## rhombohedral Mn2CrTaO6 (R3)
r2SCAN+U results
remark: without LO-TO splitting
ω_max(Γ): 795 1/cm

## PdSiSeS2 (C2/m)
r2SCAN+rVV10 results
frequency of the highest phonon mode: 571 1/cm
highest zone-center longitudinal optical phonon frequency: 571 1/cm
arithmetic mean of the phonon frequencies: 247 1/cm
Debye temperature from the first moment of the phonon density of states: 474 K
widest gap in the phonon density of states: 89 1/cm
zero-point energy: 46.0 meV atom⁻¹